Calculated properties

barium trisulfide (Aea2) by LDA => formation energy -1.21 eV per atom
indium gallium selenide In2GaSe3 (C2/m), neutral gallium monovacancy (V_Ga), 36-atom cell by rVV10 => net spin magnetisation per cell 0.997 Bohr magnetons, maximum local spin moment 0.382 Bohr magnetons
intermetallic Au3Ag2Sn3 (P6_3/mcm) by HISS => theoretical bandgap energy 0.00 eV
indium aluminum phosphide In2Al3P5 (R3m) by HSEsol => theoretical bandgap energy 1.72 eV
(100)-oriented triclinic copper tungstate surface (P-1), 13.9 Å film by r2SCAN (remark: not the ground state) => maximum local spin moment 0.694 Bohr magnetons
LaLuSc2O6 (Imm2), Mg substituting for Sc, 1 in 6 by HSE06 => ΔE_sub 5.49 eV
(010)-oriented intermetallic Fe5PtPdNi3 surface (Amm2), 7.2 Å film by r2SCAN => net magnetic moment μ 1.79 μB/atom
lanthanum cobalt carbide LaCoC (P4_2/mmc), neutral carbon monovacancy (V_C), 24-atom cell by PBEsol (remark: doubtful) => density of electronic states g(E) within roughly 0.4 eV on either side of the Fermi level 0.794 states/eV per atom
MgCdS2 (P-4m2), neutral Cd vacancy, 32-atom cell by PBEsol+D3(BJ) => net spin magnetisation per cell 1.986 Bohr magnetons, maximum local spin moment 0.192 Bohr magnetons
Sr2Zn2P3 (P-1), Pb substituting for P (4-fold site), 1 in 12 by PBEsol (remark: doubtful) => net spin magnetisation per cell 0.213 Bohr magnetons, maximum local spin moment 0.029 Bohr magnetons
FePt5 (C2/m), Ni substituting for Pt (site 2 of 3), 1 in 40 by r2SCAN (remark: doubtful) => lattice parameter along the a axis 11.99 angstrom, b 2.757 angstrom, unit cell dimension c 5.538 angstrom, mean dopant-site bond length (CN = 12) 2.732 angstrom, relative change in mean atomic volume -0.524 %
vanadium telluride VTe5 (Cmcm), freestanding sheet, 2 layers by PBEsol => net magnetic moment μ 0.16 μB/atom